Calculated properties

## In₂Au₄BiSb (space group Amm2), +1.6% strain along [010], no Poisson relaxation
DFT-PBEsol results
remark: doubtful
energy relative to the unstrained structure: 1.856 meV atom⁻¹

## monoclinic In₂Ge₂O₇, (100)-plane biaxial strain: -3.6%, cell clamped out of plane
MACE-MPA-0 (machine-learned potential) results
energy relative to the unstrained structure: 31.79 meV atom⁻¹
half-trace of the in-plane stress tensor (compression negative): -11.28 GPa

## CuGaSnSe₄ (space group I4̄), biaxial ε∥ = -1%, (001) plane
PET-OMat-S (machine-learned potential) results
energy relative to the unstrained structure: 0.758 meV atom⁻¹
half-trace of the in-plane stress tensor (compression negative): -0.479 GPa

## SrTa₂O₆ (space group P3̄1m), biaxial ε∥ = +1.2%, (101̄0) plane
MS0 results
energy relative to the unstrained structure: 1.769 meV atom⁻¹
half-trace of the in-plane stress tensor (compression negative): 1.862 GPa

## gamma-InSe (space group R3m), -2.4% biaxial strain in the (10-10) plane
MACE-MPA-0+D3(BJ) (machine-learned potential) results
energy relative to the unstrained structure: 5.904 meV atom⁻¹
half-trace of the in-plane stress tensor (compression negative): -1.367 GPa

## Co₅Cu (space group P2/m), biaxial ε∥ = -1.5%, (010) plane
PET-OMat-S (machine-learned potential) results
energy relative to the unstrained structure: 5.512 meV atom⁻¹
half-trace of the in-plane stress tensor (compression negative): -5.387 GPa

## LaZnGeI (space group R3̄m), biaxial ε∥ = +3.6%, (0001) plane
PET-OMat-S+D3(BJ) (machine-learned potential) results
energy relative to the unstrained structure: 19.97 meV atom⁻¹
half-trace of the in-plane stress tensor (compression negative): 2.963 GPa

## In₂Ga₅PSb₆ (space group R3m), +2.4% [0001] uniaxial strain
DFT-r2SCAN results
energy relative to the unstrained structure: 5.038 meV atom⁻¹
axial stress under uniaxial loading (tensile positive): 2.323 GPa

## GaS (space group R3̄m), -1.2% [112̄0] uniaxial strain
PET-OMAD-S+D3(BJ) (machine-learned potential) results
energy relative to the unstrained structure: 0.986 meV atom⁻¹
axial stress under uniaxial loading (tensile positive): -1.276 GPa

## Au₃Ag₄ (space group Immm), +2.25% [100] uniaxial strain
EAM (force field) results
energy relative to the unstrained structure: 2.536 meV atom⁻¹
axial stress under uniaxial loading (tensile positive): 2.014 GPa

## PbO₂ (space group I4₁/amd), (100)-plane biaxial strain: +3%, cell clamped out of plane
DFT-HSE06 results
energy relative to the unstrained structure: 23.03 meV atom⁻¹
half-trace of the in-plane stress tensor (compression negative): 7.223 GPa

## MnCo₄Pt (space group P2/m), +4.5% [100] uniaxial strain
DFT-PBEsol results
remark: doubtful
energy relative to the unstrained structure: 21.52 meV atom⁻¹